compound	symmetry	system	method	remark	result
CsF₃LiNa	I4mm, No. 107	-	AFQMC	-	cohesive energy (E_coh) 3.972 eV atom⁻¹
Hg₂MgSe₈Zn₅	P3m1, No. 156	-	DFT (PBEsol)	-	lowest zone-center optical phonon frequency (negative if imaginary) 17.14 1/cm; directionally averaged lattice thermal conductivity κL at 300 K 2.107 W m-1 K-1; phonon thermal conductivity perpendicular to the c-axis at 300 K 2.671 W m-1 K-1; c-axis lattice thermal conductivity at 300 K 0.981 W m-1 K-1; mean phonon thermal conductivity κph at 300 K, excluding phonon-isotope scattering 2.170 W m-1 K-1
Rb2AsI5	I4mm	-	DFT (PBEsol)	-	orientationally averaged electronic relative permittivity εr,∞ 4.620; long-wavelength refractive index n∞ averaged over polarisation directions 2.150; birefringence (ne − no) -0.295
ScZnIn2	P4/mmm	-	rMS-RPBEl	-	average DOS within approximately ±0.2 eV of the Fermi level 0.319 states/eV per atom; average band velocity magnitude at EF 8.264 10⁵ m/s
Nb4W2Mo3	P-3m1	-	MACE-MPA-0 (machine-learned potential)	-	lowest zone-center optical phonon frequency (negative if imaginary) 112.8 1/cm
Rb2KTeH	P4/mmm	+3% uniaxial strain along [100]	DFT (r2SCAN)	-	lowest zone-center optical phonon frequency (negative if imaginary) 31.51 1/cm; orientationally averaged electronic relative permittivity εr,∞ 3.555; long-wavelength refractive index n∞ averaged over polarisation directions 1.886
MnPtCu2	I4/mmm	+3% uniaxial strain along [110]	DFT (PBEsol)	without LO-TO splitting	highest Γ-point phonon frequency 245 1/cm
AgCsMgTe₂	Cmme, No. 67	-	hybrid DFT (HSE06)	-	theoretical minimum vertical band gap 3.228 eV
BaPdO3	Pm-3m	-	DFT (PBEsol)	-	average DOS within approximately ±0.2 eV of the Fermi level 1.091 states/eV per atom; structural energy difference relative to the P63mc form 154.4 meV atom⁻¹
AgCuHgSe₂SnTe₂	C2, No. 5	-0.8% (010) biaxial strain	DFT (r2SCAN)	-	first-shell Sn bond distance (max.) 2.778 angstrom; perpendicular strain ε⊥ along the (010) normal 1.137 %
As₅Ga₄In	R3m, No. 160	-	DFT (r2SCAN)	-	lowest zone-center optical phonon frequency (negative if imaginary) 39.31 1/cm; directionally averaged lattice thermal conductivity κL at 300 K 21.18 W m-1 K-1; phonon thermal conductivity perpendicular to the c-axis at 300 K 24.45 W m-1 K-1; c-axis lattice thermal conductivity at 300 K 14.62 W m-1 K-1; mean phonon thermal conductivity κph at 300 K, excluding phonon-isotope scattering 21.49 W m-1 K-1
Ga₃Ge₂RuSc₃	P-62m, No. 189	-	PBEsol+DMFT	-	long-time d-shell moment in the paramagnet (maximum over sites) 0.042 μ_B; maximum instantaneous local moment of a d shell 1.438 μ_B; mass enhancement m*/m 1.020